Q: What does PBEsol give for the (110) facet of Rh$_{3}$NiGa$_{2}$ intermetallic (P4/mmm) (4.2 Å thin film)?
A: The vacuum work function is 4.92 eV.